Computed values

| Crystal | Space group | Case | Theory | Remark | Result |
|---|---|---|---|---|---|
| W2Mo | I4/mmm, tetragonal | (0 0 1) surface plane, film thickness 18.9 Å | r2SCAN | - | E_vac − E_F 4.06 eV |
| ordered W0.75Mo0.25Se2 | P-6m2, hexagonal | neutral V_Se (site 4 of 4), supercell size: 36 atoms, reference: pure elements | MACE-MPA-0 (machine-learned potential) | doubtful: it includes the strain energy of another functional's geometry | E_form 2.42 eV |
| Mg5ZnO6 | Cmmm | - | MACE-MPA-0+D3(BJ) (machine-learned potential) | - | ΔE_f -2.73 eV per atom |
| MgAgAs-type LuAuSn | - | (1 1 0) surface plane, film thickness 7.1 Å | PBE | - | mean nearest-neighbor separation 2.870 angstrom; geometric slab thickness excluding atomic radii 5.204 angstrom; shortest interatomic distance d_min 2.818 angstrom |